r2SCAN gives Al1 Nb1 Zr1 (Pmm2) a volume per atom of 18.8 A^3/atom.
r2SCAN predicts that ZrW (P321) has a calculated density of 11.63 g cm⁻³, an energy relative to competing phases of 23 meV/atom, a crystal binding energy relative to isolated atoms of 6.91 eV per atom and a Fermi-level density of states of 0.57 per eV per atom.